Simulation summary

GeSi2N4 (I-42d, #122), neutral nitrogen vacancy defect (VN), 28 atoms per supercell / r2SCAN meta-GGA / total spin magnetic moment of the cell: 1 μ_B / maximum local spin moment: 0.224 μ_B
(010) TiGeO4 surface (Cmmm, #65), 6.4 Å slab / DFT-LDA (remark: doubtful: it includes the strain energy of another functional's geometry) / surface energy σ: 1.03 J m⁻²
Al2B2PN3 (P3m1, #156) / DFT (PBE) / crystal density: 3.090 g/cm3 / mean NN distance: 1.712 Å / lattice parameter a: 3.041 Å / length of lattice vector c: 9.966 Å / average nearest-neighbor distance for nitrogen atoms: 1.646 Å / average nearest-neighbor distance for phosphorus atoms: 1.921 Å
CuPt-ordered GaAlAs2, cadmium-for-aluminum substitution (CdAl), 1 out of 7 / DFT (PBE) / lattice parameter a: 4.068 Å / length of lattice vector c: 20.05 Å / average of the 4 shortest interatomic distances from the doping site: 2.620 Å / ΔV/V (per-atom volumes): 1.489 %
(11-20) Hf5Zr surface (P-6m2, #187), 9.5 Å slab / PET-MAD-S 1.6 (machine-learned potential) / surface energy σ: 2.05 J m⁻²
InGa3AlP4As (Cm, #8) / DFT (PBEsol) / enthalpy of formation: -0.37 eV atom⁻¹
Ge5Si (Cm, #8) / DFT (PBE) / lattice parameter a: 6.993 Å / lattice constant b: 12.12 Å / length of lattice vector c: 4.042 Å
HfNbC2 (R-3m, #166) / MACE-MPA-0 (machine-learned potential) / cell volume per atom: 11.9 Å³ per atom